## TaWMoN$_3$ (R3)
HSE06 results
V/N: 10.2 Å³/atom

## Hg2SSe4TeZn4 (C2), +1.2% shear strain between [100] and [010]
PET-MAD-S 1.6 (machine-learned potential) results
remark: without LO-TO splitting
ω$_{max}$(Γ): 284 1/cm

## Hf2ZrSSe5 (Cm), +1% biaxial strain in the (001) plane
r2SCAN+D3(BJ) results
lowest ω$_{opt}$(Γ) (< 0 if imaginary): 56.60 1/cm

## YInSTe (R3m)
LDA results
bulk modulus K: 40 GPa